Simulation summary

Br on the S site ($\mathrm{Br_{S}}$) (next to 1 Hf and 2 Zr) in a sheet of HfZrTaS$_6$ (site fraction 1/18) was studied in r²SCAN (remark: doubtful: the cells may differ in a second way, such as a distortion that only some of them made, so their differences needn't come from the stated change), where its per-atom area change ΔA/A$_0$ equals 0.447 %.